Calculated properties

We ran DFT (r2SCAN) on substitutional Be on the Ag site in chalcopyrite AgGaTe<sub>2</sub> (substituted fraction x = 1/8) and found that its mean dopant-site bond length (CN = 4) is 2.502 Å and its ΔV/V (per-atom volumes) is -1.258 %.